{"formula": "SbSeBr", "sg": "P6₃mc", "xc": "HSE06+D3", "elastic stiffness c33 [GPa]": 18.40, "elastic stiffness c44 [GPa]": 4.98, "polycrystalline Poisson's ratio ν (Hill average)": 0.271}
{"formula": "ZrRu6Si5", "sg": "Cmmm", "xc": "DFT-r2SCAN", "E_f [eV atom⁻¹]": -0.67}
{"formula": "CsKGe2As2", "sg": "P3m1", "xc": "DFT-HSE06", "computed band gap E_g [eV]": 0.61}
{"formula": "Ta2O5", "sg": "C2/m", "case": "-2.25% biaxial strain in the (010) plane, other dimensions held", "xc": "LAK", "direction-averaged hole mass m_h (harmonic mean) [m₀]": 1.297}